DFT results

Task: estimate the DFT-r2SCAN result for Zr6C5 [C2/c].
Answer: resistivity times mean free path along worst axis 32.2 ×10⁻¹⁶ Ω m²